Q: What does PET-OMAD-S (machine-learned potential) give for GeLiN$_{3}$Si [No. 8]?
A: The formation enthalpy is -0.87 eV per atom.